Calculated properties

| Crystal | Space group | Method | Result |
|---|---|---|---|
| rhombohedral RbSmTe$_2$ | R$\bar{3}$m | r2SCAN+rVV10 | mean phonon frequency (Rb) 76 cm-1; mean phonon frequency (Sm) 95 cm-1; mean phonon frequency (Te) 94 cm-1 |
| monoclinic Ba$_2$BiPZn | P2$_1$/m | r2SCAN+rVV10 | mean phonon frequency (Ba) 79 cm-1; mean phonon frequency (Zn) 133 cm-1; mean phonon frequency (Bi) 66 cm-1; mean phonon frequency (P) 226 cm-1 |
| orthorhombic Cu$_2$F$_5$Ni | Cmcm | r2SCAN+U | mean phonon frequency 234 cm-1; Debye temperature of the mean phonon frequency 448 K; widest phonon gap 10 cm-1; zero point energy 43.5 meV/atom; isochoric specific heat at 298 K 0.627 J/(g K) |
| orthorhombic Ca2Si | Pnma | r²SCAN | mean phonon frequency (Ca) 156 cm-1; mean phonon frequency (Si) 206 cm-1 |
| α-copper(I) tetrachloroaluminate | - | r²SCAN | mean phonon frequency (Cu) 89 cm-1; mean phonon frequency (Al) 360 cm-1; mean phonon frequency (Cl) 180 cm-1 |
| hexagonal AsTe$_3$V$_3$ | P6$_3$/m | r²SCAN | mean phonon frequency 166 cm-1; Debye temperature of the mean phonon frequency 319 K; widest phonon gap 10 cm-1; zero point energy 30.9 meV/atom; isochoric specific heat at 298 K 0.269 J/(g K) |
| orthorhombic CrMnO$_4$ | Cmcm | r2SCAN+U | mean phonon frequency (Mn) 191 cm-1; mean phonon frequency (Cr) 441 cm-1; mean phonon frequency (O) 432 cm-1 |
| Al4SiO8 | C2/m | r²SCAN | mean phonon frequency (Al) 461 cm-1; mean phonon frequency (Si) 483 cm-1; mean phonon frequency (O) 546 cm-1 |
| rhombohedral BiO$_3$Sr | R3 | r²SCAN | mean phonon frequency (Sr) 139 cm-1; mean phonon frequency (Bi) 127 cm-1; mean phonon frequency (O) 346 cm-1 |
| pilsenite (Bi$_4$Te$_3$) | - | r2SCAN+rVV10 | mean phonon frequency (Bi) 71 cm-1; mean phonon frequency (Te) 89 cm-1 |
| orthorhombic NbPd$_2$ | Immm | r²SCAN | mean phonon frequency (Nb) 163 cm-1; mean phonon frequency (Pd) 146 cm-1 |
| orthorhombic Ga$_2$MoO$_{10}$Se$_2$ | Pnma | r²SCAN | mean phonon frequency (Ga) 226 cm-1; mean phonon frequency (Mo) 278 cm-1; mean phonon frequency (Se) 264 cm-1; mean phonon frequency (O) 460 cm-1 |
| MnSn(BO3)2 | R-3 | r2SCAN+U | mean phonon frequency (Mn) 184 cm-1; mean phonon frequency (Sn) 208 cm-1; mean phonon frequency (B) 901 cm-1; mean phonon frequency (O) 521 cm-1 |
| monoclinic Mn$_2$MoP$_{12}$ | C2/c | r²SCAN | mean phonon frequency (Mo) 221 cm-1; mean phonon frequency (Mn) 326 cm-1; mean phonon frequency (P) 340 cm-1 |
| cubic Cr$_2$Te$_4$Zn | Fd$\bar{3}$m | r2SCAN+rVV10 | mean phonon frequency (Zn) 135 cm-1; mean phonon frequency (Cr) 211 cm-1; mean phonon frequency (Te) 117 cm-1 |
| KErS2 | R-3m | r2SCAN+rVV10 | mean phonon frequency (K) 133 cm-1; mean phonon frequency (Er) 107 cm-1; mean phonon frequency (S) 230 cm-1 |
| La4N2Te3 | Pnma | r2SCAN+rVV10 | mean phonon frequency (La) 119 cm-1; mean phonon frequency (N) 402 cm-1; mean phonon frequency (Te) 92 cm-1 |
| MgMnIn4Se8 | R3m | r2SCAN+rVV10 | mean phonon frequency 139 cm-1; Debye temperature of the mean phonon frequency 267 K; widest phonon gap 21 cm-1; zero point energy 25.9 meV/atom; isochoric specific heat at 298 K 0.285 J/(g K) |
| inverse weberite ZnFeF$_5$·2H$_2$O | - | r2SCAN+U | mean phonon frequency (Zn) 176 cm-1; mean phonon frequency (Fe) 283 cm-1; mean phonon frequency (O) 399 cm-1; mean phonon frequency (H) 1673 cm-1; mean phonon frequency (F) 283 cm-1 |
| tetragonal BaCuO$_5$Pr$_2$ | P4/mbm | r²SCAN | mean phonon frequency (Ba) 91 cm-1; mean phonon frequency (Pr) 150 cm-1; mean phonon frequency (Cu) 230 cm-1; mean phonon frequency (O) 352 cm-1 |
| monoclinic As$_2$LaP | Pm | r²SCAN | mean phonon frequency (La) 115 cm-1; mean phonon frequency (As) 142 cm-1; mean phonon frequency (P) 252 cm-1 |
| filled skutterudite EuFe$_4$Sb$_{12}$ | - | r²SCAN | mean phonon frequency (Eu) 66 cm-1; mean phonon frequency (Fe) 230 cm-1; mean phonon frequency (Sb) 123 cm-1 |
| hexagonal Cl$_3$O$_6$Pr$_3$W | P6$_3$/m | r²SCAN | mean phonon frequency (Pr) 128 cm-1; mean phonon frequency (W) 202 cm-1; mean phonon frequency (O) 451 cm-1; mean phonon frequency (Cl) 184 cm-1 |
| orthorhombic Ho$_2$O$_4$SSi | Pbcm | r²SCAN | mean phonon frequency (Ho) 128 cm-1; mean phonon frequency (Si) 599 cm-1; mean phonon frequency (O) 493 cm-1; mean phonon frequency (S) 232 cm-1 |
| orthorhombic perovskite NbO$_3$Rb | - | r²SCAN | mean phonon frequency (Rb) 132 cm-1; mean phonon frequency (Nb) 247 cm-1; mean phonon frequency (O) 414 cm-1 |
| Bi8Te9 | R-3m | r2SCAN+rVV10 | mean phonon frequency (Bi) 70 cm-1; mean phonon frequency (Te) 90 cm-1 |
| cubic O$_3$Sc$_2$ | Ia$\bar{3}$ | r²SCAN | mean phonon frequency (Sc) 291 cm-1; mean phonon frequency (O) 437 cm-1 |
| MgSn4Te5 | R-3m | r2SCAN+rVV10 | mean phonon frequency 88 cm-1; Debye temperature of the mean phonon frequency 168 K; widest phonon gap 0 cm-1; zero point energy 16.3 meV/atom; isochoric specific heat at 298 K 0.216 J/(g K) |
| orthorhombic AsCoHf | Pnma | r²SCAN | mean phonon frequency 181 cm-1; Debye temperature of the mean phonon frequency 347 K; widest phonon gap 17 cm-1; zero point energy 33.6 meV/atom; isochoric specific heat at 298 K 0.223 J/(g K) |
| Cs2Ni3S4 | P63/mmc | r2SCAN+rVV10 | mean phonon frequency (Cs) 64 cm-1; mean phonon frequency (Ni) 209 cm-1; mean phonon frequency (S) 267 cm-1 |
| tetragonal S$_5$SnSr$_4$ | I4 | r2SCAN+rVV10 | mean phonon frequency (Sr) 121 cm-1; mean phonon frequency (Sn) 83 cm-1; mean phonon frequency (S) 196 cm-1 |
| antiperovskite Ca3SnO | Pm-3m | r²SCAN | mean phonon frequency 193 cm-1; Debye temperature of the mean phonon frequency 369 K; widest phonon gap 0 cm-1; zero point energy 35.8 meV/atom; isochoric specific heat at 298 K 0.450 J/(g K) |